Simulation summary

When the recoil ejection of W from the surface of initially clean W(110) with 4.7 O atoms added per nm² (θ = 0° kick along the outward normal to W, anchored by 10 W-W and 2 W-O bonds, 1.15 Å below the highest atom, 0.85 nm² cell, 0 K) is calculated with DFT (r2SCAN), the pre-kick average length of its W-W surface bonds is 2.91 Å, the mean length of its W-O bonds to the surface before the kick is 2.09 Å, the q$_{Bader}$ of the kicked W (before the kick) is 0.52 e, the mean Bader charge on the bonded O neighbors before the kick is -1.05 e and the mean Bader charge on the bonded W neighbors before the kick is 0.21 e.